| Compound | Space group | Case | Method | Energy of substitution [eV] |
|---|---|---|---|---|
| Cu$_3$PdLa$_2$As$_4$ | C222 | Li at the Cu position (4-fold site), 1/9 substitution | PET-OMAD-S (machine-learned potential) | -1.15 |